With HSE06 on r²SCAN geometries, we obtain for the metal with the most spin at an O vacancy (charge +1) in gallium zinc oxide (amorphous, 1 Ga per 2 Zn) (remark: not checked against measurements; a learned potential made the glass; the isotropic part lacks core polarization; such forms are almost never the stable ones; some sites may ionize in a larger cell; some sites aren't minima in HSE06) an isotropic ⁶⁷Zn hyperfine coupling (mean over 8 sites where that is Zn) of 311 MHz, an isotropic ⁶⁷Zn hyperfine coupling (lowest of 8 sites where that is Zn) of 194 MHz, an isotropic ⁶⁷Zn hyperfine coupling (highest of 8 sites where that is Zn) of 559 MHz and a scatter (1σ) of the isotropic ⁶⁷Zn hyperfine coupling (over 8 sites where that is Zn) of 112 MHz.
Calculations on a Zn atom (neighbours O at 1.88, 1.92 and 1.93 Å; nearest metal In at 3.09 Å; 2.01 Å from the defect) at an O vacancy (charge +1; the missing O was bonded to 1 In, 1 Ga and 2 Zn; nearest metals Ga at 1.8 Å, Zn at 2.0 Å, In at 2.3 Å, Zn at 2.6 Å and Ga at 3.5 Å) in amorphous InGaZnO4 with a low mass density of 5.53 g cm⁻³ with r2SCAN (remark: not checked against measurements; a learned potential made the glass; the isotropic part lacks core polarization; this form is never the stable one in HSE06) yield an isotropic ⁶⁷Zn hyperfine coupling of 136 MHz, a principal ⁶⁷Zn hyperfine value (smallest in size) of 129 MHz, a principal ⁶⁷Zn hyperfine value (middle in size) of 130 MHz and a principal ⁶⁷Zn hyperfine value (largest in size) of 149 MHz.
Calculations on a Zn atom (neighbours O at 1.91, 1.93 and 1.98 Å; H at 1.80 Å; nearest metal Zn at 2.67 Å; 1.8 Å from the defect) at interstitial H (charge 0; as H on metal; nearest metals Zn at 1.8 Å, Zn at 1.8 Å, Ga at 2.5 Å, Zn at 2.9 Å and Zn at 3.0 Å) in amorphous In-Ga-Zn-O (In:Ga:Zn = 1:1:2) with r2SCAN (remark: a learned potential made the glass; the structure isn't a minimum in HSE06; the isotropic part lacks core polarization; this form is never the stable one in HSE06) yield an isotropic ⁶⁷Zn hyperfine coupling of -41.9 MHz, a principal ⁶⁷Zn hyperfine value (smallest in size) of -26.8 MHz, a principal ⁶⁷Zn hyperfine value (middle in size) of -42.9 MHz and a principal ⁶⁷Zn hyperfine value (largest in size) of -55.9 MHz.
Calculations on a Zn atom (neighbours O at 1.82, 1.87 and 2.02 Å; nearest metal Ga at 2.86 Å; 2.08 Å from the defect) at an O vacancy holding one H (charge 0; as H on metal; the missing O was bonded to 1 Ga and 3 Zn; nearest metals Ga at 1.7 Å, Zn at 2.1 Å, Zn at 2.1 Å, Zn at 2.5 Å and Ga at 3.2 Å) in gallium zinc oxide (amorphous, 1 Ga per 5 Zn) with LAK on r²SCAN geometries (remark: not checked against measurements; a learned potential made the glass; the isotropic part lacks core polarization; this form is never the stable one in HSE06) yield an isotropic ⁶⁷Zn hyperfine coupling of -16.4 MHz, a principal ⁶⁷Zn hyperfine value (smallest in size) of -10.1 MHz, a principal ⁶⁷Zn hyperfine value (middle in size) of -17.4 MHz and a principal ⁶⁷Zn hyperfine value (largest in size) of -21.7 MHz.
With HSE06 on r²SCAN geometries, we obtain for a Zn atom (neighbours O at 1.99, 2.00, 2.01 and 2.04 Å; H at 1.70 Å; nearest metal Zn at 3.02 Å; 1.7 Å from the defect) at interstitial H (charge 0; as H on metal; nearest metals Zn at 1.7 Å, Zn at 1.7 Å, Zn at 3.3 Å, Ga at 3.4 Å and In at 3.5 Å) in amorphous In-Ga-Zn oxide (In:Ga:Zn = 1:1:4) (remark: a learned potential made the glass; the structure isn't a minimum in HSE06; the isotropic part lacks core polarization; this form is never the stable one in HSE06) an isotropic ⁶⁷Zn hyperfine coupling of -73.6 MHz, a principal ⁶⁷Zn hyperfine value (smallest in size) of -56.3 MHz, a principal ⁶⁷Zn hyperfine value (middle in size) of -70.3 MHz and a principal ⁶⁷Zn hyperfine value (largest in size) of -94.1 MHz.
With HSE06 on r²SCAN geometries, we obtain for a Zn atom (neighbours O at 2.00, 2.02 and 2.06 Å; nearest metal Zn at 2.72 Å; 2.1 Å from the defect) at an O vacancy (charge +1; the missing O was bonded to 1 Ga and 3 Zn; nearest metals Zn at 1.8 Å, Zn at 2.1 Å, Zn at 2.3 Å, Ga at 2.7 Å and Zn at 2.9 Å) in amorphous In-Ga-Zn-O (In:Ga:Zn = 1:3:6) (remark: not checked against measurements; a learned potential made the glass; the isotropic part lacks core polarization; this form is never the stable one in HSE06) an isotropic ⁶⁷Zn hyperfine coupling of 330 MHz, a principal ⁶⁷Zn hyperfine value (smallest in size) of 319 MHz, a principal ⁶⁷Zn hyperfine value (middle in size) of 320 MHz and a principal ⁶⁷Zn hyperfine value (largest in size) of 351 MHz.
Calculations on a Zn atom (neighbours O at 1.88, 1.94 and 1.94 Å; nearest metal Ga at 2.80 Å; 2.35 Å from the defect) at an O vacancy holding one H (charge 0; as H on metal; the missing O was bonded to 1 Ga and 3 Zn; nearest metals Zn at 1.7 Å, Zn at 2.0 Å, Ga at 2.2 Å, Zn at 2.3 Å and Ga at 3.3 Å) in amorphous Ga-Zn oxide (Ga:Zn = 1:1) with LAK on r²SCAN geometries (remark: not checked against measurements; a learned potential made the glass; the isotropic part lacks core polarization; this form is never the stable one in HSE06) yield an isotropic ⁶⁷Zn hyperfine coupling of 31.0 MHz, a principal ⁶⁷Zn hyperfine value (smallest in size) of 22.0 MHz, a principal ⁶⁷Zn hyperfine value (middle in size) of 29.0 MHz and a principal ⁶⁷Zn hyperfine value (largest in size) of 42.1 MHz.